When the aqueous cleavage of the Sn-O bond of Sn(CH3)(OH)2-OSn(OH)2CH3 (a cluster model of a tin-oxo resist) by acid hydrolysis with H3O⁺ (3 more waters included explicitly, 1 mol dm⁻³ etchant, proceeds by hydrolysis) is calculated with ωB97M-V/SMD//B3LYP-D4 (remark: this method missed its lab check; includes the metal's uptake of water; the metal may hold too few waters; forms with a further bridge, which can be much lower, were left out), the electronic energy ΔE of the prereaction complex referenced to the free reactants is -103.0 kJ/mol and the electronic energy of the post-reaction complex with respect to the separated reactants is -94.0 kJ/mol.